Computed values

Task: estimate the optB88-vdW//rev-vdW-DF2 result for the formation of CF₃C(O)CC(CF₃)O* and H* from an adsorbed hfac ligand on the Ru(0001) facet (hfac: hexafluoroacetylacetonate) (remark: not checked against measurements).
Answer: reaction energy with each species adsorbed separately 0.11 eV

Q: What does DFT-r2SCAN give for an adatom of aluminum on the C15 Al₂Lu(111) surface with aluminum as the outermost layer (ideal surface with the energetically preferred termination) (remark: this method missed its lab check on pure metals' adatoms; uses lower magnetic states in which it wasn't relaxed)?
A: The migration energy barrier is 0.79 eV and the E_a of diffusion, formation energy included, stoichiometric crystal at 300 °C is 1.79 eV.

Task: estimate the HSE06 ΔSCF on r2SCAN+rVV10 geometries result for an N atom (in C6H18HfN3; bonded to 2 C and Hf; N-C 1.45 Å, N-Hf 2.02 Å) of the adsorbed product of the step N-H* + Hf(NMe2)4 → N-Hf(NMe2)3* + HNMe2 on non-crystalline Si₃N₄ functionalized with NH₂ at 4.3 groups/nm² and NH at 4.3 groups/nm² (adsorption density 0.86 nm⁻²) (remark: its lab check passed, but had no case like this; one small patch, and a learned potential made the glass; the surface is metastable, as it has a lower form; the product may have lower forms).
Answer: nitrogen 1s ionisation energy referred to the adsorbate-free surface's vacuum level after calibration against a single measured line 402.24 eV and nitrogen 1s core-electron binding energy shift (ΔCEBE) from the same level in the substrate 1.17 eV

Task: estimate the r2SCAN+rVV10 result for the short-circuited Ni/o-Hf₀.₅Zr₀.₅O₂/Ni heterostructure (polar Pca2_1 phase, all layers (111)-oriented) (6 cation planes thick, ordered alloy, fcc Ni strained to fit the film, abrupt single-domain model, polarization counted from cubic fluorite, at the interface that the polarization points away from) (remark: not checked against measurements).
Answer: interlayer spacing between the last cation layer of the film and the first electrode layer 2.71 Å, vertical buckling in the electrode's terminating layer at the interface 0.38 Å, Q_Bader/A of the electrode's nearer half 1.41 e/nm², mean magnetic moment in the electrode's first plane 0.75 μB, average atoms-in-molecules (AIM) charge q(O) of the film's outermost oxygen -1.26 e and maximum height of the film's O atoms above its outermost cation plane 1.26 Å